Q: What does r2SCAN+rVV10 give for C12H12Cu3N8 (P-1)?
A: The absolute difference between majority- and minority-spin VBM energies is 0.07 eV and the energy of the other spin channel's band edge above the conduction band minimum is 2.02 eV.